Simulation summary

- Ni8GeSi3 in Imm2: rev-vdW-DF2 mean density of states in a window of roughly ±0.4 eV centred on E_F 0.506 states/eV per atom
- litharge (lead(II) oxide): r²SCAN+rVV10 lowest optical phonon frequency at Γ (imaginary shown as negative) 86.00 1/cm
- TiSnSi2O8 in Immm: DFT-PBEsol V/N 10 Å^3/atom
- Si4GeSn3 in P2, uniaxial strain ε = +2% along [010]: DFT-PBEsol mean density of states in a window of roughly ±0.2 eV centred on E_F 0.048 states/eV per atom, E_strain 2.400 meV atom⁻¹, uniaxial stress (tension positive) 1.562 GPa
- Pt3Pd5Ge8 in Pm, biaxial ε_∥ = +0.5%, (100) plane: MACE-MPA-0 (machine-learned potential) V/N 17 Å^3/atom
- titanium orthosilicate (TiSiO4) in Pmn21: MACE-MPA-0 (machine-learned potential) (remark: without LO-TO splitting) highest Γ-point phonon frequency 864 1/cm
- Fe3Co in Pmm2, fixed Ru3Co cell: rSCAN calculated energy band gap 0.0 eV
- RbNbS3 in Amm2: HSEsol (remark: doubtful: the step to a band edge, which was taken from another method's bands, may not hold here) calculated direct gap E_g,dir 1.666 eV
- AlNbSe2Te2 in P-6m2: LDA+SOC mean density of states in a window of roughly ±0.2 eV centred on E_F 1.084 states/eV per atom
- MoNi in P4/mmm, +1.6% biaxial strain in the (001) plane: DFT-r2SCAN mean density of states in a window of roughly ±0.2 eV centred on E_F 0.956 states/eV per atom, average Fermi velocity 4.064 10⁵ m/s, E_strain 6.431 meV atom⁻¹, average of the two in-plane principal stresses (tension taken as positive) 5.510 GPa
- Pb2ZrSnO6 in R3m, uniaxial ε_[0001] = -2.25%, ε_⊥ = 0: DFT-PBE (remark: doubtful) E_strain 4.876 meV atom⁻¹
- InB7N8 in Amm2: PET-OMAD-S+D3(BJ) (machine-learned potential) (remark: without LO-TO splitting) highest Γ-point phonon frequency 1644 1/cm